DFT results

According to PBEsol, TaNbP2 (Pmm2) (-0.75% biaxial strain in the (010) plane) has a lowest ω_opt(Γ) (< 0 if imaginary) of 83.33 cm^-1.